Computed values

Compound & Space group & System & Method & Remark & top zone-centre optical mode [1/cm] \\
\hline
Cu3AgGe2S4Se2 & P1 & - & PET-OMat-S (machine-learned potential) & without LO-TO splitting & 376 \\
CrPt & Pmma & - & PET-OMat-S (machine-learned potential) & not the ground state; without LO-TO splitting & 254 \\
W4S2Se5Te & P3m1 & - & GFN1-xTB (tight binding) & without LO-TO splitting & 439 \\
NaBeAs & P63/mmc & under biaxial strain of +1% in the (10-10) plane & DFT-PBEsol & without LO-TO splitting & 580 \\
HgCdSTe & R3m & +2% (0001) biaxial strain, out-of-plane dimension fixed & Stillinger-Weber (force field) & without LO-TO splitting & 313 \\
Co3Fe & Pmmn & - & SevenNet-l3i5 (machine-learned potential) & without LO-TO splitting & 291 \\
TlVN2 & Fd-3m & - & DFT-PBEsol & without LO-TO splitting & 1090 \\
GdNiAl4Ge2 & R-3m & - & MACE-MPA-0 (machine-learned potential) & without LO-TO splitting & 296 \\
Ce4Pt3GeIn2 & Amm2 & - & DFT-PBEsol & without LO-TO splitting & 193 \\
dicobalt boride (Co2B) & Pnma & - & SevenNet-l3i5 (machine-learned potential) & doubtful: it relaxed to a cell whose proportions differ from the given one's by over 8%; without LO-TO splitting & 612 \\
MgHg3SSe3 & P3m1 & - & DFT (r2SCAN) & without LO-TO splitting & 290 \\
Rh4Ni3 & Cm & - & SevenNet-0 (machine-learned potential) & without LO-TO splitting & 241 \\